compound & case & method & remark & result \\
\hline
transition structure for OsO3(OH)Cl formation by gas-phase addition of HCl to OsO4 & via the spin-singlet route & ωB97X-D3(BJ) & - & bond-breaking H···Cl distance 1.60 Å; bond order (Mayer) of the H–Cl bond undergoing cleavage 0.47; r(Os–Cl) for the bond being formed 2.74 Å; Mayer bond order of the incipient Os···Cl bond 0.45; r(H–O) for the bond being formed 1.17 Å; Mayer bond order of the incipient H···O bond 0.50 \\
pre-reactive complex for the protonolysis reaction RhCl3 + N2H4 → Rh(NH2NH)Cl2 + HCl in the gas phase & spin-zero state & ωB97X-D3(BJ) & - & distance between the H and Cl atoms that become bonded in the reaction 2.64 Å; Mayer bond index of the H-Cl bond that the reaction creates 0.04 \\
gas-phase silylation TS for MoCl5 + SiH4 → Mo(SiH3)Cl4 + HCl & along the doublet reaction coordinate & ωB97X-V & - & r(H–Cl) for the bond being formed 1.58 Å; Mayer bond order of the incipient H···Cl bond 0.39 \\
the gas-phase abstraction SiHCl3 + H → SiHCl2 + HCl & - & ωB97X-D3(BJ) & - & r(H–Cl) for the bond formed in the second product 1.28 Å; Mayer bond order between the newly bonded H and Cl atoms in the second product 0.99 \\
the transition state of the gas-phase reaction MoCl5 + SiH(OSiH3)3 → Mo(Si(OSiH3)3)Cl4 + HCl & doublet path; second reactant: a molecular model of a hydride; surface modeled: silica & ωB97X-D3(BJ) & another of the model's groups binds in the highest saddle, which may lie too low & r(H–Cl) for the bond being formed 1.50 Å; Mayer bond order of the incipient H···Cl bond 0.45 \\
addition reaction WO2Cl2 + HCl → WO(OH)Cl3 in the gas phase & - & ωB97X-D3(BJ) & - & internuclear distance R(H-Cl) of the ruptured bond in the reaction product 3.26 Å; MBO of the broken H–Cl bond in the product 0.00; W–Cl internuclear separation for the product's new bond 2.30 Å; Mayer bond order (MBO) of the newly formed W–Cl bond in the product 1.05; H–O internuclear separation for the product's new bond 0.96 Å; Mayer bond order (MBO) of the newly formed H–O bond in the product 0.93 \\
gas-phase silylation TS for InCl3 + SiH2Cl2 → In(SiHCl2)Cl2 + HCl & via the spin-singlet route & ωB97X-D3(BJ) & - & r(H–Cl) for the bond being formed 1.59 Å; Mayer bond order of the incipient H···Cl bond 0.45 \\
transition state of the gas-phase reaction HfCp2Cl2 + C6H5OH → Hf(OC6H5)Cp2Cl + HCl & singlet path; second reactant: a molecular model of a phenolic hydroxyl; surface modeled: an oxidised carbon mask, or a resist & ωB97X-D3(BJ) & - & r(H–Cl) for the bond being formed 1.72 Å; Mayer bond order of the incipient H···Cl bond 0.36 \\
the transition state of the gas-phase silylation SiH2Cl2 + SiH4 → SiH3SiH2Cl + HCl & singlet path & ωB97X-D3(BJ) & - & r(H–Cl) for the bond being formed 1.71 Å; Mayer bond order of the incipient H···Cl bond 0.29 \\
transition state of the gas-phase protolysis MoOCl4 + HN(CH3)2 → MoO(N(CH3)2)Cl3 + HCl & via the spin-singlet route & ωB97X-D3(BJ) & - & r(H–Cl) for the bond being formed 1.46 Å; Mayer bond order of the incipient H···Cl bond 0.66 \\
entrance-channel complex for gas-phase MoOCl4 + SiF(OH)(OSiH3)2 → MoO(OSiF(OSiH3)2)Cl3 + HCl & singlet; second reactant: a molecular model of a silanol beside a fluoride; surface modeled: silica & ωB97X-D3(BJ) & - & distance between the H and Cl atoms that become bonded in the reaction 2.64 Å; Mayer bond index of the H-Cl bond that the reaction creates 0.00 \\
gas-phase TS for protolytic formation of SiCl3OH from SiCl4 and H2O with release of HCl & via the spin-singlet route & ωB97X-D3(BJ) & - & r(H–Cl) for the bond being formed 1.67 Å; Mayer bond order of the incipient H···Cl bond 0.40 \\
homogeneous gas-phase protolytic reaction between IrCl3 and CH3OH producing Ir(CH3O)Cl2 and HCl & - & ωB97X-D3(BJ) & - & r(H–Cl) for the bond formed in the second product 1.28 Å; Mayer bond order between the newly bonded H and Cl atoms in the second product 0.99 \\
gas-phase silylation TS for HfCl4 + SiH2Cl2 → Hf(SiHCl2)Cl3 + HCl & via the spin-singlet route & ωB97X-D3(BJ) & - & r(H–Cl) for the bond being formed 1.40 Å; Mayer bond order of the incipient H···Cl bond 0.64 \\
gas-phase TS for protolytic formation of PtClI(CO)2 from PtCl2(CO)2 and HI with release of HCl & via the spin-singlet route & ωB97X-D3(BJ) & - & r(H–Cl) for the bond being formed 1.53 Å; Mayer bond order of the incipient H···Cl bond 0.47 \\
reaction of MoO2Cl2 with SiH4 to form MoO2(SiH3)Cl and HCl in the gas phase & - & ωB97X-D3(BJ) & - & r(H–Cl) for the bond formed in the second product 1.28 Å; Mayer bond order between the newly bonded H and Cl atoms in the second product 0.99 \\
an intermediate of the gas-phase reaction HCl + Si(NH2)4 → NH3 + SiCl(NH2)3 & singlet, whose only reacting bonds are the old Si-N and the new H-N; second reactant: a molecular model of an amino group; surface modeled: silicon nitride & ωB97X-D3(BJ) & - & H-Cl internuclear distance for the bond broken in going from reactants to products 1.80 Å; Mayer bond order (MBO) of the H–Cl bond cleaved during the reaction 0.40; Si-N internuclear distance for the bond broken in going from reactants to products 1.84 Å; Mayer bond order (MBO) of the Si–N bond cleaved during the reaction 0.83; distance between the H and N atoms that become bonded in the reaction 1.11 Å; Mayer bond index of the H-N bond that the reaction creates 0.71 \\
entrance-channel complex for gas-phase MoOCl4 + Si(OH)2(OSiH3)2 → MoO(OSi(OH)(OSiH3)2)Cl3 + HCl & singlet; second reactant: a molecular model of a geminal silanol; surface modeled: silica & ωB97X-D3(BJ) & - & distance between the H and Cl atoms that become bonded in the reaction 2.63 Å; Mayer bond index of the H-Cl bond that the reaction creates 0.00 \\
gas-phase TS for protolytic formation of Rh(NH2NH)(PF3)2 from RhCl(PF3)2 and N2H4 with release of HCl & step 1 of 2 along the singlet reaction coordinate & ωB97X-D3(BJ) & - & distance between the H and Cl atoms that become bonded in the reaction 2.07 Å; Mayer bond index of the H-Cl bond that the reaction creates 0.21 \\
the transition state of the gas-phase protolysis AlCl3 + HI → AlCl2I + HCl & singlet path & ωB97X-D3(BJ) & - & r(H–Cl) for the bond being formed 1.63 Å; Mayer bond order of the incipient H···Cl bond 0.36 \\
the transition state of the gas-phase protolysis SiCl4 + CH3CH(CH3)OH → SiCl3OCH(CH3)2 + HCl & singlet path & ωB97X-D3(BJ) & - & r(H–Cl) for the bond being formed 1.69 Å; Mayer bond order of the incipient H···Cl bond 0.39 \\